{"compound": "YScMn₂CSi₂", "space_group": "Cm", "system": "(010) face, 7.4 Å film", "method": "optB88-vdW", "remark": "doubtful: it includes the strain energy of another functional's geometry", "surface energy [J/m2]": 2.31}
{"compound": "Fe₅Pt₂Pd₂Ni", "space_group": "P4mm", "system": "(110) face, 5.6 Å film", "method": "EAM (force field)", "surface energy [J/m2]": 2.09}
{"compound": "Rb₂KRhF₆", "space_group": "Fm3̄m", "system": "(110) face, 9.4 Å film", "method": "hybrid DFT (HSE06)", "surface energy [J/m2]": 0.36}
{"compound": "Sc₄Pt₂AuAg", "space_group": "R3̄m", "system": "(112̄0) face, 7.0 Å film", "method": "DFT (r2SCAN)", "surface energy [J/m2]": 1.22}
{"compound": "Y₃RhGa₃Si₂", "space_group": "P6̄2m", "system": "(101̄0) face, 17.7 Å film", "method": "r²SCAN-L", "remark": "doubtful: it includes the strain energy of another functional's geometry", "surface energy [J/m2]": 1.15}
{"compound": "NiAu₅Cu₆", "space_group": "Cmmm", "system": "(010) face, 5.8 Å film", "method": "hybrid DFT (HSE06)", "remark": "doubtful: it includes the strain energy of another functional's geometry", "surface energy [J/m2]": 1.15}
{"compound": "ordered GaP₀.₂As₀.₈", "space_group": "Imm2", "system": "(100) face, 6.0 Å film", "method": "PBEsol+D3(BJ)", "remark": "doubtful: it includes the strain energy of another functional's geometry", "surface energy [J/m2]": 1.08}
{"compound": "L12 NbRh₃", "system": "(311) face, 5.8 Å film", "method": "r²SCAN+rVV10", "surface energy [J/m2]": 3.28}
{"compound": "BaRhCu₂", "space_group": "R3̄m", "system": "(112̄0) face, 8.5 Å film", "method": "r²SCAN+SOC", "remark": "doubtful: it includes the strain energy of another functional's geometry", "surface energy [J/m2]": 1.11}
{"compound": "Ti2Co3Si", "space_group": "P63/mmc", "system": "(10-10) surface, 12.4 Å film", "method": "DFT-PBEsol", "surface energy [J/m2]": 2.95}
{"compound": "Cd₂HgSSe₂", "space_group": "P3m1", "system": "(112̄0) face, 6.4 Å film", "method": "DFT (r2SCAN)", "surface energy [J/m2]": 0.35}
{"compound": "ordered Cd₀.₅Zn₀.₅S", "space_group": "P4̄m2", "system": "(100) face, 13.8 Å film", "method": "DFT (r2SCAN)", "surface energy [J/m2]": 0.48}